DFT results

- Au/o-Hf0.5Zr0.5O2/Au stack in short circuit ((001)-oriented Pca2_1 film, (110)-oriented metal), 8 cation planes thick, ordered alloy, fcc Au strained to fit the film, abrupt single-domain model, polarization counted from cubic fluorite, planes counted from the interface that the polarization points away from: r2SCAN+rVV10 (remark: not checked against measurements; the electrode is strained by up to 6.0%; an electrode reconstructed) out-of-plane polar off-centering of cations relative to anions in cation plane 2 0.36 angstrom, out-of-plane polar off-centering of cations relative to anions in cation plane 3 0.29 angstrom, out-of-plane polar off-centering of cations relative to anions in cation plane 4 0.30 angstrom, out-of-plane polar off-centering of cations relative to anions in cation plane 5 0.30 angstrom, out-of-plane polar off-centering of cations relative to anions in cation plane 6 0.31 angstrom, out-of-plane polar off-centering of cations relative to anions in cation plane 7 0.35 angstrom